According to r²SCAN, Pt8Rh2V [C2/m] has a density of electronic states at ε_F of 1.12 per eV per atom.

According to r²SCAN, Ag7Cr [Fm-3m] has a density of electronic states at ε_F of 0.26 per eV per atom.

According to r2SCAN+rVV10, Sn4SbP2 [R-3m] has a density of electronic states at ε_F of 0.26 per eV per atom.

At the r²SCAN level, Ta4GaC2S [P-6m2] shows a density of electronic states at ε_F of 0.30 per eV per atom.